Simulation summary

1. N substituting for O near the a-SiO2/a-InGaZnO4 interface, 0.3 Å from interface 1 in a-SiO2, coordinated by 1 In, 1 Si and 1 Zn: HSE06 (remark: one site in one model; a metastable level; includes a wider rearrangement of the stack; not converged with the cell's size; this method missed its lab check; includes rebonding) vertical transition level relative to the a-InGaZnO4 valence band maximum, q = 0 → -1 3.56 eV, E_relax after vertical transition (0 → -1) 1.47 eV, ΔQ (0/-1) 21.4 amu^½ Å